First-principles data

1. Ga8InZn6 (R-3), neutral V_Zn, 30-atom supercell, referenced to the pure elements: DFT-PBEsol defect formation energy 0.3 eV